DFT results

crystal	space group	case	theory	remark	result
bare (110)-oriented tungsten surface	-	Cl atom (bonded to 3 W of the surface; one of 2 alike) of the adsorbed product of the step TiCl3* → TiCl2* + Cl* (earlier: TiCl4 dissociates at its bond to Cl), coverage = 0.88/nm2	r2SCAN ΔSCF on r2SCAN+rVV10 geometries	not checked against measurements; the product may have lower forms	core-level Cl 2p3/2 binding-energy shift (relative to Cl bonded to Ti in gaseous TiCl4, after adding the adsorbate-free surface's work function) -1.61 eV; initial-state part of the Cl 2p3/2 shift (relative to Cl bonded to Ti in gaseous TiCl4, after adding the adsorbate-free surface's work function) 1.12 eV; final-state (screening) part of the Cl 2p3/2 shift (relative to Cl bonded to Ti in gaseous TiCl4, after adding the adsorbate-free surface's work function) -2.73 eV
Ru	P63/mmc, No. 194	Cu_Ru-N_i pair, supercell with 96 lattice sites	r²SCAN	-	Cu-N distance (in the most stable configuration found) 2.02 Å